Cu1 F6 Mn1 in I4/mmm, No. 139 was studied in HSE06, where its computed band gap equals 3.0 eV. SrCa2H4Te in P4/mmm (start: r²SCAN) was studied in GW (G₀W₀@r²SCAN), where its computed band gap equals 1.9 eV.